## SnS2 (space group I-42d), (110) surface plane, slab thickness = 9.7 Å
r2SCAN results
γ_surf: 0.60 J/m²